Calculated properties

Calculations on tetragonal Co5Pd3 (P4/nmm) with DFT-r2SCAN yield a formation enthalpy of 0.00 eV per atom. Calculations on triclinic Bi2SiTe5 (P-1) with r2SCAN+rVV10 yield a formation enthalpy of -0.18 eV per atom. With optB86b-vdW, we obtain for trigonal Zn2InAlS5 (P3m1) a formation enthalpy of -0.82 eV per atom. With DFT-r2SCAN, we obtain for orthorhombic Ba2ZnZrS5 (Pnma) a formation enthalpy of -1.94 eV per atom. With DFT-r2SCAN, we obtain for MgZrCu4 (F-43m) a formation enthalpy of -0.16 eV per atom. Calculations on Cu2AgIn3 (P6/mmm) with DFT-r2SCAN yield a formation enthalpy of -0.02 eV per atom. With DFT-r2SCAN, we obtain for orthorhombic HgTa2O6 (Pbcn) a formation enthalpy of -2.48 eV per atom. With DFT-r2SCAN, we obtain for orthorhombic Sr2FeAuS4 (Pmc2_1) a formation enthalpy of -1.37 eV per atom. With r2SCAN+rVV10, we obtain for monoclinic CuCdSbSe3 (Cc) a formation enthalpy of -0.34 eV per atom. With r2SCAN+U, we obtain for tetragonal Cr2Nb3O10 (P4_2/mnm) a formation enthalpy of -2.77 eV per atom. Calculations on YFeScCrN4 (Cmc21) with DFT-r2SCAN yield a formation enthalpy of -1.18 eV per atom. Calculations on monoclinic Sr4Y2(Se2)(P2Se6)Se4 (P2_1) with DFT-r2SCAN yield a formation enthalpy of -1.54 eV per atom. With r2SCAN+rVV10, we obtain for rhombohedral Sc2Si5Sb3 (R3m) a formation enthalpy of -0.21 eV per atom. With DFT-r2SCAN, we obtain for monoclinic MgBe2H6 (P2_1/c) a formation enthalpy of -0.10 eV per atom. Calculations on trigonal Ra3SrSi2O8 (P-3m1) with DFT-r2SCAN yield a formation enthalpy of -3.18 eV per atom. With r2SCAN+rVV10, we obtain for monoclinic NiN2O2F4 (C2/m) a formation enthalpy of -1.09 eV per atom. Calculations on orthorhombic Cu2Ga2O5 (Cmc2_1) with DFT-r2SCAN yield a formation enthalpy of -1.36 eV per atom. Calculations on hexagonal Ba3MoSe5 (P-62m) with DFT-r2SCAN yield a formation enthalpy of -1.70 eV per atom. Calculations on orthorhombic ZrNbSi2 (Pmc2_1) with DFT-r2SCAN yield a formation enthalpy of -0.77 eV per atom. Calculations on tetragonal HfGe3 (I4/mmm) with DFT-r2SCAN yield a formation enthalpy of -0.06 eV per atom. With DFT-r2SCAN, we obtain for orthorhombic MnNiAs (Pnma) a formation enthalpy of -0.40 eV per atom. With DFT-r2SCAN, we obtain for tetragonal CaMo4Au2 (P4mm) a formation enthalpy of -0.01 eV per atom. With r2SCAN+U, we obtain for monoclinic Cu3WO5 (C2/m) a formation enthalpy of -1.21 eV per atom. Calculations on trigonal CoSb2Te5 (P-3m1) with r2SCAN+rVV10 yield a formation enthalpy of -0.02 eV per atom.